compound	space group	theory	calculated direct gap E$_g$^dir [eV]	calculated band gap including spin-orbit coupling [eV]
AlGeTe$_3$	P$\bar{3}$1m, no. 162	HSE06	1.78	1.46